First-principles data

Task: estimate the DFT (r2SCAN) result for Mn7CuO12 in P1, #1 (remark: the magnetic order is undecided).
Answer: magnetic moment 0.00 μB per atom

Q: What does DFT (r2SCAN) give for MnSr2Li2N4 in Cc, #9?
A: The magnetic moment is 0.11 μB per atom.

Q: What does DFT (r2SCAN) give for VTi2Si6 in Fddd, #70?
A: The magnetic moment is 0.00 μB per atom.

Q: What does DFT (r2SCAN) give for Ni3Ta3Si2B in P-62m, #189?
A: The magnetic moment is 0.00 μB per atom.

Q: What does r2SCAN0 give for Be4BO8P in R3, #146?
A: The magnetic moment is 0.00 μB per atom.

Q: What does r2SCAN+rVV10 give for SiO2 in P21/c?
A: The magnetic moment is 0.00 μB per atom.

Task: estimate the r2SCAN+rVV10 result for HgCsBr3 in P63/mmc, #194.
Answer: magnetic moment 0.00 μB per atom

Q: What does DFT (PBE) give for Co2Mn in I4/mmm, #139?
A: The magnetic moment is 0.70 μB per atom.